Simulation summary

Q: What does B3LYP-D4/C-PCM give for the second transition state in the aqueous cleavage of the Si-O bond of Si(OH)2(O⁻)-OSiH3 (a cluster model of SiO2 in an alkali) by F⁻ (3 further explicit waters, etchant at 1 mol/L, associative path; at this point: Si-O breaks) (remark: continuum solvation is poor at so high a charge)?
A: The silicon–oxygen separation along the bond to the leaving group is 2.218 angstrom and the absolute value of the imaginary frequency is 203 cm^-1.

Q: What does B3LYP-D4/C-PCM give for the second transition state in the aqueous cleavage of the Si-O bond of Si(OH)3-OGa(OH)2(H2O) (a cluster model of a silicate of Ga) by acid hydrolysis with H3O⁺ (3 further explicit waters, etchant at 1 mol/L, associative path; at this point: H transfer)?
A: The silicon–oxygen separation along the bond to the leaving group is 1.734 angstrom and the absolute value of the imaginary frequency is 508 cm^-1.

Task: estimate the ωB97X-D3(BJ) result for the gas-phase protolysis SiCl4 + CH3OH → SiCl3OCH3 + HCl.
Answer: r_Si–O (new bond in product 1) 1.61 angstrom, Mayer bond order between the newly bonded Si and O atoms in the first product 1.29, Si Hirshfeld charge (first product) 0.40 e, H-Cl distance (new bond, second product) 1.28 angstrom and Mayer bond index for the H-Cl bond formed in the second product 0.99

Task: estimate the B3LYP-D4/C-PCM result for the third intermediate in the aqueous cleavage of the Si-O bond of SiF3-OSiH3 (a cluster model of SiO2) by water (helped by H3PO4) (3 further explicit waters, etchant at 1 mol/L, associative path; at this point: adduct).
Answer: silicon–oxygen separation along the bond to the leaving group 1.894 angstrom

Task: estimate the B3LYP-D4/C-PCM result for the first intermediate in the aqueous cleavage of the Si-O bond of Si(OH)3-OH by H3PO4 (3 further explicit waters, etchant at 1 mol/L, associative path; at this point: adduct).
Answer: silicon–oxygen separation along the bond to the leaving group 1.663 angstrom

Q: What does ωB97X-D3(BJ) give for the gas-phase complex formed between CH₃C(O)OH and cyclic OSiH₂OSiH₂OSiH₂ before they react to yield CH₃C(O)OSiH₂OSiH₂OSiH₂OH (singlet; second reactant: a molecular model of a siloxane ring of three Si; surface modeled: silica)?
A: The r(Si–O) for the bond made in the reaction is 3.16 angstrom and the Mayer bond order of the Si–O bond formed in the reaction is 0.03.

Q: What does B3LYP-D4/C-PCM give for the third intermediate in the aqueous cleavage of the Si-O bond of SiF3-OSi(OH)3 (a cluster model of SiO2) by HF with acetic acid (3 further explicit waters, etchant at 1 mol/L, its parts already together, associative path; at this point: adduct)?
A: The silicon–oxygen separation along the bond to the leaving group is 1.958 angstrom.

Q: What does ωB97X-D3(BJ) give for the reactant complex of the gas-phase reaction H2O + Si(OH)3(Si(OH)3) → SiH(OH)3 + Si(OH)4 (singlet; second reactant: a molecular model of an oxygen vacancy, which is an Si-Si bond; surface modeled: silica)?
A: The r(Si–O) for the bond made in the reaction is 3.58 angstrom and the Mayer bond order of the Si–O bond formed in the reaction is 0.04.

Q: What does B3LYP-D4/C-PCM give for the second intermediate in the aqueous cleavage of the Si-O bond of Si(OSiH3)F2-OSiH3 (a cluster model of SiO2) by water (3 further explicit waters, in pure water, associative path; at this point: adduct)?
A: The silicon–oxygen separation along the bond to the leaving group is 1.676 angstrom.

Task: estimate the B3LYP-D4/C-PCM result for the first intermediate in the aqueous cleavage of the Si-O bond of Si(OH)3-OH by HF2⁻ with NH4⁺ (3 further explicit waters, etchant at 1 mol/L, its parts already together, associative path; at this point: adduct).
Answer: silicon–oxygen separation along the bond to the leaving group 1.752 angstrom, Si–F distance to the incoming group 1.748 angstrom and angle between the newly formed bond and the leaving-group bond 178 degrees

Task: estimate the B3LYP-D4/C-PCM result for the intermediate in the aqueous cleavage of the Si-O bond of Si(OH)2F-OSiH3 (a cluster model of SiO2) by OH⁻ with N(CH3)4⁺ (3 further explicit waters, etchant at 1 mol/L, its parts already together, associative path; at this point: adduct).
Answer: silicon–oxygen separation along the bond to the leaving group 1.740 angstrom

Q: What does B3LYP-D4/C-PCM give for the third intermediate in the aqueous cleavage of the Si-O bond of Si(OH)3-OSiH3 (a cluster model of SiO2) by H2F3⁻ (3 further explicit waters, etchant at 1 mol/L, associative path; at this point: adduct)?
A: The silicon–oxygen separation along the bond to the leaving group is 1.908 angstrom, the Si–F distance to the incoming group is 1.697 angstrom and the angle between the newly formed bond and the leaving-group bond is 177 degrees.